{"formula": "Sr-Zr co-doped wurtzite AlN with 8.33% Sr and 8.33% Zr on the cation sites", "case": "fully relaxed, single Al40Sr4Zr4N48 SQS", "xc": "DFT (PBEsol)", "remark": "the same calculation in r2SCAN+rVV10 missed its lab check", "ε∞ (E ⊥ c)": 5.23, "high-frequency dielectric constant parallel to the c axis": 5.48}